Crystal, Case, Method, Remark, Result
single Ta atom adsorbed on bare Si(100) in the p(2×2) asymmetric-dimer reconstruction, -, transition-state theory on rev-vdW-DF2 with r2SCAN+rVV10's prefactor, the same calculation in r2SCAN+rVV10 missed its lab check on barriers, hop frequency per pathway in the easiest direction at 25 °C 1.2e-24 s⁻¹; hop frequency per pathway in the easiest direction at 100 °C 2.7e-17 s⁻¹; hop frequency per pathway in the easiest direction at 250 °C 6.6e-09 s⁻¹; hop frequency per pathway in the easiest direction at 400 °C 0.00030 s⁻¹
amorphous InGaZnO₄, metal with a share of the trapped electrons at an O vacancy holding one H (charge -1; with two electrons trapped on metals), HSE06 on r2SCAN geometries, "such values missed their lab check, which had only other elements; a learned potential made the glass; some sites may ionize in a larger cell; some sites aren't minima in HSE06; some sites include a lasting rearrangement of the glass; most sites are probably less stable than at charge +1", "average absolute ¹¹⁵In quadrupole coupling constant C_Q over 36 sites occupied by In 303 MHz; smallest ¹¹⁵In NMR quadrupolar coupling magnitude C_Q among 36 sites where the atom in question is indium 84 MHz; highest absolute value of C_Q(¹¹⁵In) across 36 sites occupied by indium 548 MHz; site-to-site variation in the absolute ¹¹⁵In quadrupole coupling constant C_Q (1σ, 36 indium sites) 104 MHz; average magnitude of C_Q = e²qQ/h for ¹¹⁵In over the 11 sites with In–O coordination number 3 358 MHz; average magnitude of C_Q = e²qQ/h for ¹¹⁵In over the 16 sites with In–O coordination number 4 276 MHz"